Computed values

According to HSE06, ordered Sr₀.₅Ca₀.₅AgCuSi₂ (C222) has a calculated bandgap of 0.00 eV.
At the r²SCAN level, ordered Hg₀.₂₅Zn₀.₇₅S (R3m) (remark: doubtful) shows a c-axis lattice thermal conductivity at 300 K of 1.082 W/m·K.
According to HSE06, ordered Ba₀.₈Ca₀.₂Se (R3̄m) (applied [0001]–[11̄00] shear of +3.38%) has a calculated smallest direct gap of 2.994 eV.
According to r²SCAN, ordered CaSe₀.₂₅Te₀.₇₅ (Cmmm) (remark: doubtful) has an electron effective mass of 0.37 m_0.